When the reactant complex of the gas-phase abstraction Ni(tmeda)Cl2 + CH3 → Ni(CH3N(CH2)CH2CH2N(CH3)CH3)Cl2 + CH4 (doublet; tmeda: tetramethylethylenediamine) is calculated with ωB97X-D3(BJ) (remark: spin-contaminated), the scissile C–H bond distance is 1.10 angstrom, the C–H Mayer BO (bond cleaved in the reaction) is 0.95, the C–H distance (bond formed in the reaction) is 2.82 angstrom and the MBO of the C–H bond that forms in the reaction is 0.00. When the platinum indium arsenide Pt$_8$In$_2$As (#123) (r2SCAN structure) is calculated with r2SCAN + spin-orbit coupling, the (ρ₀λ)_a, constant mean free path is 22.4 ×10⁻¹⁶ Ω m², the (ρ₀λ)_c, constant mean free path is 42.3 ×10⁻¹⁶ Ω m² and the product of bulk resistivity and electron mean free path ρ$_{0λ}$ (constant λ, conductivity averaged over directions) is 26.6 ×10⁻¹⁶ Ω m². When the gas-phase ligand exchange MoH2Cp2 + SiH3N(CH3)2 → MoH(N(CH3)2)Cp2 + SiH4 is calculated with ωB97X-D3(BJ), the activation entropy at 298 K and 1 bar relative to the separated reactants on the singlet surface is -202.0 J/(mol K) and the zero-point energy of the singlet transition state relative to the separated reactants is 1.4 kJ/mol. We ran harmonic transition-state theory on optB88-vdW//rev-vdW-DF2 on the reaction CCHCHCHCH(C)O* + O* → CCHCCHCH(C)O* + OH* on Ru(10-15) (remark: the same calculation in rev-vdW-DF2 missed its lab check on barriers; a much lower path may exist) and found that its log10 k$_{fwd}$ (s⁻¹ per site, unit coverages) at 200 °C is -7.3, its log10 k$_{fwd}$ (s⁻¹ per site, unit coverages) at 300 °C is -3.8, its log10 k$_{fwd}$ (s⁻¹ per site, unit coverages) at 400 °C is -1.3 and its 300 °C reverse rate constant per site at unit coverages, log10(k/s⁻¹) is 3.0. We ran r2SCAN molecular dynamics on one impact of a neutral 8 eV He atom on bare W(100) (incident along the normal, on a line that passes 1.45 Å from W at the top and 1.70 Å from W at the top, slab at 0 K, depths below the host's highest atom, negative above it) (remark: one trajectory, not a mean) and found that its E$_k$(projectile) at t = 24.2 fs is 1.49 eV, its E$_k$(projectile) at t = 27.6 fs is 3.13 eV, its E$_k$(projectile) at t = 36.5 fs is 5.65 eV, its E$_k$(projectile) at t = 43.8 fs is 7.09 eV, its E$_k$(projectile) at t = 47.3 fs is 7.19 eV and its E$_k$(projectile) at t = 54.3 fs is 7.27 eV. When H2 adsorbed on amorphous HfO$_2$ (6.7 OH/nm²) after dissociative adsorption of MoF$_6$ to MoF$_5$* and F* (one surface O transferred to Mo in the relaxed product) (1.19 nm² cell, gas at 10 Pa) is calculated with transition-state theory on optB88-vdW//r2SCAN+rVV10 (remark: not checked against measurements; one patch of a glass that a learned potential made; the precursor's own reaction is doubtful), the base-10 logarithm of the equilibrium fractional coverage of the intact adsorbate at 250 °C, without reactions is -7.8. When trichloro(cyclopentadienyl)hafnium adsorbed on amorphous SiO$_2$ with 4.1 OH/nm² (1.45 nm² cell, gas at 10 Pa) is calculated with transition-state theory on ωB97M-V//r2SCAN+rVV10 (remark: not checked against measurements; one patch of a glass that a learned potential made; the slab has a lower form), the base-10 logarithm of the equilibrium fractional coverage of the intact adsorbate at 250 °C, without reactions is -3.7. We ran rev-vdW-DF2 on r2SCAN+rVV10 geometries on one Cl2 molecule in methylated silica glass (SiCOH) with three Si atoms for every two methyl groups (simulation cell Si$_{27}$C$_{18}$O$_{45}$H$_{54}$) (at one cell's lowest site, centred 2.81 Å from the nearest atom of the undisturbed glass, closest contact Cl to O 2.67 Å) (remark: not checked against measurements; the glass is a bond-switching model; for the intact gas, which may also react with the glass) and found that its dissolution energy (referenced to the free gas, negative if favorable) is -0.41 eV. When the gas-phase reaction InMe2(NiPr2) → InMe2(NHiPr) + propene is calculated with r2SCAN-D4//PBE0-D3(BJ) (remark: not checked against measurements), the Δ‡H at 298 K (one step) is 254.5 kJ/mol. When RhCl₂⁻ formation by gas-phase elimination of atomic H from RhHCl₂⁻ is calculated with ωB97M-V//ωB97X-D3(BJ) (remark: not checked against measurements), the energy of dissociation at 0 K is 2.45 eV. We ran rev-vdW-DF2 on single-atom Cl adsorbate on the mixed N+Ti termination of TiN(100) (remark: this method missed its lab check on binding energies) and found that its harmonic free energy of adsorption at 10 Pa and 200 °C is -2.99 eV, its harmonic free energy of adsorption at 10 Pa and 300 °C is -2.78 eV and its harmonic free energy of adsorption at 10 Pa and 400 °C is -2.58 eV. We ran TASK on r2SCAN geometries on SnO2 (P42/mnm) with Zr on 4.17% of the Sn sites (1.1×10²¹ cm⁻³) (periodic array of neutral dopants, at the undoped r2SCAN lattice, no spin-orbit coupling) (remark: not checked against measurements) and found that its dopant scattering strength for electrons 1.50 eV from the band edge at scattering vector 0.65 Å⁻¹, as rms matrix element times cell volume is 67 eV Å³.